Computed values

When the initial uptake of RuO4 after the inhibitor acetic acid (100 Pa; a layer with a one-molecule gap in each cell wherever it stays, which leaves SiOCH with none) on clean Cu(111) vs. SiOCH modelled as methylated a-SiO2 with 2.8 Si-CH3/nm² and 1.4 OH/nm² (precursor partial pressure 10 Pa) is calculated with transition-state theory on rev-vdW-DF2//r²SCAN+rVV10 (no better than guessing on published processes) (remark: this method missed its lab check on sticking probabilities; first steps on ideal surfaces, not a film's selectivity; one patch of a glass that a learned potential made; the limits are for a further step that takes 1 s or no time; the slab may have a lower form; this approach missed its lab check on selectivity; uptake on Cu(111) is rough; uptake on SiOCH may be too low), the lower limit of log10 of the uptake-rate ratio Cu(111)/SiOCH at 250 °C is -0.5 and the upper bound for the uptake rate on Cu(111) relative to that on SiOCH, as log10, at 250 °C is 11.9.